We ran transition-state theory on optB88-vdW//r2SCAN+rVV10 (no better than guessing on published processes) on the initial uptake of tetrakis(dimethylamido)hafnium after the inhibitor N,N-dimethylaniline (100 Pa; a full layer wherever it stays) on bare Ru(0001) as against amorphous HfO2 with 6.7 × 10¹⁴ OH/cm² (precursor at 10 Pa) (remark: r2SCAN+rVV10 missed its lab check on sticking probabilities; first steps on ideal surfaces, not a film's selectivity; one patch of a glass that a learned potential made; this approach missed its lab check on selectivity; uptake on Ru(0001) may be too high) and found that its orders of magnitude by which uptake on Ru(0001) is faster than on HfO2 at 150 °C is -16.4, its orders of magnitude by which uptake on Ru(0001) is faster than on HfO2 at 250 °C is -15.3 and its orders of magnitude by which uptake on Ru(0001) is faster than on HfO2 at 350 °C is -14.5.